Simulation summary

| compound | symmetry | case | theory | remark | formation energy E_f [eV] |
|---|---|---|---|---|---|
| GaAuPt6 | #123 | neutral Pt vacancy defect (next to 4 Au and 8 Pt), vs. pure elements, 32 atoms/cell | PET-OMAD-S (machine-learned potential) | - | 1.18 |
| SnSc2MgN4 | #25 | neutral N vacancy defect (next to 2 Mg, 2 Sc and 1 Sn), vs. pure elements, 32 atoms/cell | PBEsol | - | 1.86 |
| Zn2Pd3O8 | #12 | neutral Zn on the Pd site (site 1 of 2), vs. pure elements, 26 atoms/cell | mBEEF | doubtful: it includes the strain energy of another functional's geometry | 0.47 |
| AgCo2Sc5 | #69 | neutral Ag on the Co site, vs. pure elements, 32 atoms/cell | PBEsol | - | 0.58 |